DD-PBE0 on HSE06 geometries predicts that Ta on Ti's site in rutile TiO2 (P42/mnm) (charge 0, spin 1/2, about C2v symmetry, nucleus: Ti with 6 O at 1.86 to 2.03 Å, 2.86 Å from the atom with the most spin, the lower in isotropic coupling's size of 2 such) (remark: not checked against measurements; the defect's images may have set the spin's place) has a ⁴⁷Ti quadrupolar coupling constant of 22.4 MHz.